First-principles data

At the r²SCAN+rVV10 level, non-crystalline Sn0.75Ge0.17In0.08Ox (remark: a learned potential made the glass) shows a density of 6.280 g/cm³, a Young's modulus of 114 GPa, a mean coordination of the cations of 5.69, a mean bond length of 2.042 Å and a formation energy of -1.73 eV/atom.
At the r²SCAN+rVV10 level, amorphous Sn52Zn25Al13W10 oxide (remark: a learned potential made the glass) shows a density of 6.148 g/cm³, a Young's modulus of 111 GPa, a mean coordination of the cations of 5.32, a mean bond length of 2.001 Å and a formation energy of -1.95 eV/atom.